Computed values

Within WC, TiW (space group Cmmm, no. 65) (ε_[010] = +3%, uniaxial) is found to have a density of states within about 0.2 eV of the Fermi energy of 1.287 states/eV per atom and a mean Fermi velocity ⟨vF⟩ of 4.244 10⁵ m/s. Within DFT (PBEsol), ordered Cd₀.₄Zn₀.₆S (space group R3m, no. 160) is found to have an a-axis lattice constant of 3.904 angstrom, a c of 48.55 angstrom, a crystal density of 4.519 g/cm3, an average nearest-neighbor distance of 2.358 angstrom, a shortest Zn–X distance (X in the first shell) of 2.313 angstrom and a distance from Zn to its farthest first-shell neighbor of 2.366 angstrom. PbSi₂C₃ (space group P3m1, no. 156) (at a pressure of 1.5 GPa) was studied in DFT (PBEsol), where its V/N equals 13 Å³/atom. Within MS2, PbAl₂HfO₆ (space group P4/mmm, no. 123) (remark: doubtful: it includes the strain energy of another functional's geometry) is found to have a formation energy per atom of -2.5 eV per atom. ordered Ta₀.₅Nb₀.₅VO₅ (space group P4, no. 75) was studied in DFT (PBE), where its computed Eg^dir equals 1.768 eV. In2Al5BN8 (space group P3m1) was studied in DFT (PBE), where its V/N equals 11 Å³/atom. Within DFT-LDA, WTa₃S₃Se₅ (space group Pm, no. 6) (remark: doubtful: it includes the strain energy of another functional's geometry) is found to have a formation energy per atom of -0.9 eV per atom. Within PBE0@PBE, LiBiO₃ (space group R3̄c, no. 167) is found to have a computed Eg^dir of 2.445 eV. Measurements on LiBiO3 (Pccn) find an optical gap of 1.63 eV (diffuse reflectance). Within PET-OMat-S (machine-learned potential), ordered Co₂Hf₀.₅Zr₀.₅Si₂ (space group Cmmm, no. 65) is found to have a formation energy per atom of -0.8 eV per atom. Within HSE03, SbAlSe₂Te (space group R3m, no. 160) (lattice fixed to that of SbGaSe₂Te) is found to have a computed electronic band gap of 0.4 eV. Cr₃CoPdNi (space group P4mm, no. 99) was studied in optB88-vdW (remark: doubtful), where its density of states within about 0.2 eV of the Fermi energy equals 1.370 states/eV per atom, its near-EF spin polarization equals 7.96 % and its largest local spin magnetic moment μ_spin equals 2.533 μ_B. Within EAM (force field), omega-phase Ti (under biaxial strain of +1.6% in the (112̄0) plane) is found to have a strain-induced change in total energy of 4.904 meV atom⁻¹ and an average in-plane normal stress (+ tensile, − compressive) of 2.705 GPa. Within PW91, SiO₂ (space group Pna2₁, no. 33) (ε_[001] = +1.5%, uniaxial) (remark: doubtful) is found to have a hole eff. mass (directional harmonic avg.) of 3.140 mₑ. Within DFT (PBEsol), SnTiN₂ (space group R3̄m, no. 166) (at a pressure of 10 GPa) is found to have a V/N of 11 Å³/atom. Within MACE-MPA-0 (machine-learned potential), Ba₂ScTaO₆ (space group Pmm2, no. 25) (under biaxial strain of -1% in the (010) plane) is found to have a strain-induced change in total energy of 2.723 meV atom⁻¹ and an average in-plane normal stress (+ tensile, − compressive) of -2.630 GPa. Within DFT-LDA, GeCdS₂ (space group P4/mmm, no. 123) is found to have a density of states within about 0.2 eV of the Fermi energy of 0.088 states/eV per atom.